Formula; System; Theory; Remark; Reaction energy from the separated reactants to the adsorbed products [eV]
amorphous HfO2 surface bearing 6.7 OH groups per nm²; "reaction O-H* + Hf(NMe2)4 → O-Hf(NMe2)3* + HNMe2 (Hf(NMe2)4 = tetrakis(dimethylamido)hafnium) at a full inhibitor layer of pinacolborane (bound by HBpin + H* → BC6H12O2* + H2; 3.3 per nm²), less one molecule per cell,, supercell area of 1.19 nm²"; optB88-vdW//r²SCAN+rVV10; "not checked against measurements; a surface atom is drawn up, over an unknown barrier; one patch of a glass that a learned potential made"; 0.84